r2SCAN run on MoSi2 (I4/mmm), one Cl atom captured by the Si monovacancy, Cl next to 5 Mo and 9 Si finished: Cl Bader charge = -0.68 e, V_Bader(Cl) = 14.5 Å3
PBEsol run on GaAs(110) with OH and H coadsorbed one per site on all first-layer Ga and As atoms respectively, band of the bend of OH bonded to Ga (the higher in wavenumber of 2 such; one mode per cell) at the reacting site after the step O-H* + SiMe3(NMe2) → O-SiMe3* + HNMe2, 1.4 nm² cell (remark: not checked against measurements; the product may have lower forms) finished: surface-normal component of the infrared intensity per cell = 14 km/mol
HSE06 on r²SCAN geometries run on amorphous multicomponent oxide with In, Ga and Zn cations in a mole ratio of 1:4:1, O atom (bonded to 3 Ga; 3.67 Å from the defect) at interstitial H (charge +1; as a hydroxyl; nearest metals Ga at 2.4 Å, In at 2.8 Å, Ga at 2.8 Å, Ga at 3.0 Å and In at 3.1 Å) (remark: such values missed their lab check; a learned potential made the glass) finished: C_Q (e²qQ/h) of ¹⁷O = 4.52 MHz
harmonic transition-state theory on rev-vdW-DF2 run on the reaction CH3C(O)2CHC(CH3)O* → acac* + O* on Pt(111), acac: acetylacetonate (remark: this method missed its lab check on barriers) finished: lg(k_fwd/s⁻¹) at 200 °C = 6.1, lg(k_fwd/s⁻¹) at 300 °C = 7.4, lg(k_fwd/s⁻¹) at 400 °C = 8.3, log10 of the reverse rate constant in s⁻¹ at 300 °C, per site at unit coverages = 4.8
HSE06 run on O on N's site with added H near the interface of pseudomorphic Al0.25Ga0.75N on GaN(0001), 4.2 Å into the GaN from interface 1, the Ga face, (0001), of GaN against Al0.25Ga0.75N (remark: one site in one model; this method missed its lab check) finished: isotropic part of the 69Ga hyperfine tensor at the atom with the largest spin, charge state +1 = 861.9 MHz
r2SCAN run on CoSi (P2_13), freestanding 3.07 nm thick membrane with (100) surface orientation, made, 56 atomic layers, both faces Co/Si-terminated and cut 1.32 Å above the next Co/Si layer, 300 K, current along the more conductive in-plane <100> axis (remark: not checked against measurements; magnetic here, unlike the bulk, perhaps spuriously; functionals differ widely on its moments) finished: ballistic-limit G/W = 5.03 G₀/nm, ballistic electrical conductance divided by cross-section area = 0.127 ×10¹⁵ S/m², area-normalized ballistic conductance relative to bulk = 1.93, (σ/τ)/(σ/τ)_bulk at equal constant τ = 1.70, majority-spin fraction of the ballistic conductance = 33 %
PBEsol on rescaled r²SCAN geometries run on Mo (Im-3m), Cu-O pair (Cu on Mo's site and interstitial O), 108-site supercell, 1.96 Å apart, sharing no host neighbours, O beside 5 Mo (remark: not checked against measurements; the interaction reaches far, so further shells and periodic images may matter) finished: binding energy (positive for attraction) = 1.009 eV
LDA + Kubo-Greenwood on PBEsol geometries run on Rh (Fm-3m), randomly distributed Ar_Rh substitutional defects, 2.9 per 100 lattice sites, atoms at rest, averaged over directions finished: ρ_res = 11.6 uOhm cm, specific residual resistivity of the defects ρ0/c = 4.0 μΩ cm per % of sites
BEEF-vdW on rev-vdW-DF2 geometries run on Ti(0001) (clean surface), ordered monolayer of the phosphonic acid C18H39O3P (R-PO(OH)2 → RPO3H* + ½ H2, R = octadecyl) (remark: not checked against measurements; r2SCAN+rVV10's magnetism here may be an artefact; a small difference, which magnifies errors; at one density or more, without spin, though the layer may be magnetic; at one density or more, a packing that reacted further is lower, so the layer may not last) finished: differential reaction energy per molecule from 3.85 to 4.49 molecules/nm² (negative = favorable) = -6.0 eV
rev-vdW-DF2 run on atomic I adsorbed on Si-terminated IrSi(011) (axes b < a < c) precovered with 8.9 I per nm², 1.57 nm² cell (remark: this method missed its lab check on clean surfaces; the layer rearranges into a higher form than its reference, and a lower one may exist) finished: Ead (negative = bound) = -1.07 eV, coverage-induced change in adsorption energy from the clean surface (positive if weaker) = 1.48 eV
harmonic transition-state theory on RPBE//rev-vdW-DF2 run on elementary reaction CHCC* → CH* + C2* on the Sc–Si termination of ScSi(010) (indices for a cell with c < a < b) finished: lg(k_fwd/s⁻¹) at 200 °C = -2.7, lg(k_fwd/s⁻¹) at 300 °C = -0.1, lg(k_fwd/s⁻¹) at 400 °C = 1.8, log10 of the reverse rate constant in s⁻¹ at 300 °C, per site at unit coverages = 2.4
rev-vdW-DF2 on r²SCAN+rVV10 geometries run on HfSiO4 with an amorphous structure, reaction Si-O + H2S → Si-SH + H-O of one molecule with one Si-O bond, lowest found in a search over such bonds (remark: the same calculation in r2SCAN+rVV10 missed its lab check on reaction energies; a learned potential made the glass; the search is unsure in glasses with a metal; the attacked bond doesn't fully break) finished: energy of the product minus that of the free molecule plus the empty glass = -0.11 eV
LDA run on rutile-type TiO2 with 2 substitutional Sc on the Ti sublattice and 1 vacancy on the O sublattice per 8-formula-unit cell, lowest arrangement found, (110) film clamped to the lattice of IrO2, space group Imm2, the ideal rutile cell's axes a ≤ b (remark: not checked against measurements; for one orientation of the dopants; the film keeps a shear from its dopants' order; undoped rutile TiO2 comes out much too soft; includes local shifts around the defects) finished: formal-charge ionic polarization = 10.1 μC cm⁻²
LC-ωPBE-D3(BJ)/SMD//B3LYP-D4 run on H2SO4-assisted hydrolysis of the Si–N bond in the silicon nitride cluster model Si(NHSiH3)2(OH)-NHSiH3 in aqueous solution, 3 further explicit waters, etchant at 1 mol/L, its parts already together, associative path (remark: this method missed its lab check) finished: Gibbs free energy of the reactant complex relative to the separated reactants at 25 °C = 8.2 kJ mol⁻¹
r2SCAN run on amorphous In-Ga mixed oxide with a molar In-to-Ga ratio of 1:1, O atom (of a hydroxyl; neighbours Ga at 1.89 Å (which has 4 O), In at 2.16 Å (5 O), In at 2.61 Å (6 O); H at 1.040 Å; 1.04 Å from the defect) at interstitial H (charge +1; as a hydroxyl; nearest metals Ga at 2.4 Å, Ga at 2.7 Å, In at 2.8 Å, In at 2.8 Å and In at 2.8 Å) (remark: not checked against measurements; a learned potential made the glass; without the cell's charged background, about 0.2 eV higher per unit of positive charge; with the core hole its sign may differ) finished: initial-state ΔBE(O 1s) vs. the O mean in the defect-free film = 1.09 eV, initial-state contribution to the O 1s binding energy shift, referenced to the same atom with no defect present = 1.22 eV
r²SCAN+rVV10 run on low-cristobalite SiO2(101) with 4.9 single silanol groups per square nanometre, reaction O-Co(C5H5)* + NH3 → O-Co(NH2)* + CpH (co-reactant's ligand exchange; following O-H* + CoCp2 → O-Co(C5H5)* + CpH; the grafted Co is bonded to one O and one OH of the surface), 1.63 nm² cell (remark: not checked against measurements; the reference surface isn't in its lowest form) finished: desorption energy of the gaseous product = 1.24 eV
r²SCAN ΔSCF on r²SCAN+rVV10 geometries run on bare Ru(0001), surface Ru atom (bonded to 9 Ru, and to 2 C and Co of the adsorbate; 0.1 Å above the adsorbate-free surface's top heavy atom; one of 2 alike) beside intact adsorbed dicobalt hexacarbonyl tert-butylacetylene, coverage 0.63 per nm² (remark: its lab check passed, but had no case like this; partly dissociated, with a bond stretched by over 18%) finished: EB(Ru 3d5/2) (EF = 0, calibrated to one experimental line) = 279.84 eV, Ru 3d5/2 core-level shift with respect to the substrate line = -0.16 eV, initial-state part of BE(Ru 3d5/2) − BE(substrate Ru 3d5/2) = -0.19 eV, Ru 3d5/2 XPS shift due to final-state effects, measured from the substrate's own peak = 0.03 eV
r2SCAN run on NiGe (Pnma), MnP-type structure, axes b < a < c, in tension along [010], other stresses relaxed finished: separation of the neighboring nickel atoms pulled apart most under tensile loading to 10% strain = 2.949 Å, separation of the neighboring nickel atoms pulled apart most under tensile loading to 11.2% strain = 2.969 Å, separation of the neighboring nickel atoms pulled apart most under tensile loading to 11.9% strain = 2.981 Å, separation of the neighboring nickel atoms pulled apart most under tensile loading to 12.2% strain = 3.039 Å, separation of the neighboring nickel atoms pulled apart most under tensile loading to 12.5% strain = 3.574 Å
HSE06 run on Zn2SnO4 (P4122), Li on Zn's site, on the 4a site with 6 O neighbours at a mean 2.12 Å, with the pure elements as reservoirs (remark: not checked against measurements) finished: defect formation energy at mid-gap = 0.34 eV, favored charge state for the Fermi level at the gap center = -1 e, energy of formation for net charge +1 with the electron chemical potential at the VBM = 0.67 eV, energy of formation for net charge -1 with the electron chemical potential at the VBM = 1.99 eV
r2SCAN run on amorphous multicomponent oxide with In, Ga and Zn cations in a mole ratio of 1:2:1, O atom (bonded to 2 Ga and 1 Zn; 3.19 Å from the defect) at an O vacancy (charge +2; the missing O was bonded to 1 In, 1 Ga and 1 Zn; nearest metals Zn at 2.5 Å, In at 2.8 Å, Ga at 2.9 Å, Ga at 3.2 Å and Zn at 3.3 Å) (remark: such values missed their lab check; a learned potential made the glass) finished: C_Q (e²qQ/h) of ¹⁷O = 3.77 MHz, EFG asymmetry parameter η = 0.68
r²SCAN on r²SCAN+rVV10 geometries run on amorphous HfO2 with a surface fluorine density of 6.7 nm⁻², surface F atom (bonded to Hf; accepting an H bond from O; 0.7 Å below the adsorbate-free surface's top heavy atom; one of 2 alike) beside intact adsorbed HCOOH, coverage 0.84 per nm² (remark: one small patch, and a learned potential made the glass; the surface is metastable, as it has a lower form; at best metastable, as a reacted form is lower; a bond of the surface opens) finished: Bader atomic charge q(F) in the electronic ground state = -0.73 e, Bader atomic charge q(F) in the core-hole final state, hole charge counted = 0.02 e
LC-ωPBE run on an O vacancy near the interface of amorphous SiO2 on monolayer MoS2, 4.5 Å into the amorphous SiO2 from interface 1, total charge 0, reaction: Si-Si + a free H atom → Si• + H-Si, or a bridge of H (remark: one path at one site in one model; may include a change elsewhere in the stack; the start is hardly a minimum; not checked against measurements) finished: activation energy of the forward reaction = 0.01 eV, reaction energy, ΔE = -0.79 eV
PBEsol at r²SCAN's lattice run on zinc-blende InP, defect pair of phosphorus on the indium site and a tin dopant on an indium site, charge +1, Cs symmetry, local vibrational mode: the 2nd highest of 11 finished: harmonic mode frequency ω (64-site supercell, Brillouin zone sampled at one point) = 386 cm^-1
r²SCAN+rVV10 run on bare Si(111), with adatoms and rest atoms (2×2), surface Si atom (bonded to 3 Si, and to S of the adsorbate; 0.2 Å above the adsorbate-free surface's top heavy atom) beside reacted H2S (split into SH (on Si) and H (on Si)), coverage 0.65 per nm² (remark: the real surface's full reconstruction is left out; other products may be lower) finished: Si-Si bond length (min) = 2.45 Å, upper end of the Si–Si bond-length range = 2.47 Å, d(Si–S_ads) = 2.15 Å
RPBE//r²SCAN+rVV10 run on initially bare CoSi2(111), ending in a Si-Co-Si trilayer, after adsorbing 16.4 S per nm², removal of one surface atom as SiS(g), 1.10 nm² cell (remark: not checked against measurements; a rebuilt layer, which a real surface needn't reach; an upper bound; may include the layer's own relaxation) finished: lowest-energy removal cost among the sites examined, any ligands taken off the surface = 2.52 eV
rev-vdW-DF2 run on AlH2(N(CH3)2) adsorbed on Al-terminated Ni2Al3(10-11) (remark: this method missed its lab check on binding energies) finished: free energy of adsorption with harmonic vibrational contributions at 200 °C and 10 Pa = -1.26 eV, free energy of adsorption with harmonic vibrational contributions at 300 °C and 10 Pa = -0.98 eV, free energy of adsorption with harmonic vibrational contributions at 400 °C and 10 Pa = -0.70 eV
r²SCAN+rVV10 run on a free-standing (0001) film of 4 cation layers cut from hexagonal (P-3m1) La2O3, indexed on a 3.9 × 3.9 × 6.1 Å cell, at -2% biaxial strain, bare (remark: not checked against measurements) finished: in-plane normal stress of the equally strained bulk along the 3.85 Å lattice vector (positive in tension) = -5.07 GPa, transverse in-plane stress in an equally strained bulk crystal (⊥ to the cell's 3.85 Å side, tension taken as positive) = -5.05 GPa, bulk shear stress magnitude τ at the same strain (in-plane, along the 3.85 Å cell edge) = 0.01 GPa, σ_surf along the 3.85 Å cell vector (tension-positive convention) = 2.86 N/m, surface stress ⊥ 3.85 Å cell edge (+ tensile, − compressive) = 2.87 N/m, unsigned shear surface stress along the cell's 3.85 Å side = 0.01 N/m
DD-PBE0 run on H_i in amorphous In2O3, 180-atom sample no. 2, Fermi level at the conduction band minimum, against ½H2 (remark: a learned potential made the glass; the activation energy is too high, to judge by measurements) finished: formation plus migration energy for long-range diffusion, from the lowest-energy site, charge state +1 = -0.24 eV
r²SCAN+rVV10 run on reconstructed C54 TiSi2(001) slab with 7.7 F per nm² adsorbed, reaction 1/2 F2(g) → F(surface), 1.57 nm² cell (remark: not checked against measurements; a rebuilt layer, which a real surface needn't reach) finished: average reaction energy from zero to this coverage = -4.46 eV, ΔEr averaged over the coverage interval starting at 5.1 nm⁻² and ending at this coverage = -4.19 eV
r2SCAN run on silicon diffusion along the Σ9 (114)[1-10] symmetric tilt grain boundary in bcc W (remark: this method missed its lab check; may depend on the cell's width) finished: Q = E_f + Em along [22-1] (E_f = 0 if no defect must form) = 4.99 eV, activation energy in the easiest direction minus the bulk value = -3.15 eV, lowest grain-boundary diffusion activation energy relative to bulk, including the segregation energy = -4.86 eV
TASK on r²SCAN geometries run on Mo:MgZnO2 (Pmc2₁) at [Mo] = 6.6×10²⁰ cm⁻³, i.e. 3.12% of the Mg sites, ordered alloy, periodic array of neutral dopants, at the undoped r2SCAN lattice, site symmetry 1, no spin-orbit coupling (remark: not checked against measurements; another form is close in energy, and other methods may prefer it; dopant states pin the Fermi level, so the carrier count is an estimate) finished: molybdenum character of the conduction band edge = 10 %, CBM exchange splitting ΔEex (minority − majority) = 0.002 eV
RPBE on r²SCAN+rVV10 geometries run on a shorted capacitor of polar (Pca21) Hf0.5Zr0.5O2 (001) between TaN(110) electrodes, 8 cation planes thick, ordered alloy, rock-salt TaN strained to fit the film, abrupt single-domain model, polarization counted from cubic fluorite (remark: not checked against measurements) finished: out-of-plane electric field in the film (negative when opposite to the polarization) = -4.1 MV/cm